Calculated properties

ScGaN$_2$ [C2/m], (010) facet, thickness t = 7.7 Å by PET-OMAD-S (machine-learned potential) (remark: doubtful: the cell's symmetry or starting geometry may have kept it from a lower structure) → surface formation energy 2.42 J/m^2
LaCrAs$_2$ [R$\bar{3}$m], (11$\bar{2}$0) facet, thickness t = 6.0 Å by r2SCAN meta-GGA → surface formation energy 1.13 J/m^2
CaPdCuGa$_2$ [I$\bar{4}$m2], (100) facet, thickness t = 6.4 Å by r2SCAN meta-GGA → surface formation energy 1.09 J/m^2
Ba$_3$Se$_2$Po [P$\bar{3}$m1], (11$\bar{2}$0) facet, thickness t = 9.5 Å by r²SCAN+SOC (remark: doubtful: it includes the strain energy of another functional's geometry) → surface formation energy 0.57 J/m^2